Calculated properties

Q: What does hybrid DFT (HSE06) give for Mg3TeO6 (R-3)?
A: The calculated least direct gap is 5.34 eV, the calculated band gap with spin-orbit coupling is 5.11 eV and the calculated least direct gap with spin-orbit coupling is 5.34 eV.

Task: estimate the hybrid DFT (HSE06) result for Ba5ZrN4F2 (Amm2, orthorhombic).
Answer: calculated least direct gap 1.84 eV and calculated band gap with spin-orbit coupling 1.80 eV

Q: What does hybrid DFT (HSE06) give for CaFe2Br8 (C2/m, monoclinic)?
A: The calculated least direct gap is 2.92 eV.

Q: What does hybrid DFT (HSE06) give for LiEuP3O9 (P-1)?
A: The calculated least direct gap is 3.10 eV.

Task: estimate the r2SCAN+rVV10 result for Rb2LiPCl6 (Fm-3m, cubic).
Answer: calculated least direct gap 3.14 eV

Q: What does hybrid DFT (HSE06) give for Tl3CeAc2Se6 (C2/m, monoclinic)?
A: The calculated least direct gap is 2.48 eV.

Task: estimate the hybrid DFT (HSE06) result for LiFeGe2O6 (C2/c, monoclinic).
Answer: calculated least direct gap 4.10 eV

Task: estimate the hybrid DFT (HSE06) result for TlMgTiCl6 (Cc, monoclinic).
Answer: calculated least direct gap 2.67 eV and calculated band gap with spin-orbit coupling 2.66 eV